{"formula": "Au4SnGeSb2", "sg": "Imma", "case": "Imma order with 62% unlike pairs", "xc": "vdW-DF-C09", "remark": "doubtful: it includes the strain energy of another functional's geometry", "ΔE relative to the P2/m configuration [meV atom⁻¹]": 0.336}
{"formula": "Cd2HfZrN4", "sg": "Imma", "case": "Imma ordered phase, 46% dissimilar pairs", "xc": "PET-OMAD-S (machine-learned potential)", "ΔE relative to the P2/m configuration [meV atom⁻¹]": 3.538}
{"formula": "Mg2ZrTaN4", "sg": "Imma", "case": "Imma ordered phase, 62% dissimilar pairs", "xc": "HSE06", "remark": "doubtful: it includes the strain energy of another functional's geometry", "ΔE relative to the P2/m configuration [meV atom⁻¹]": 16.87}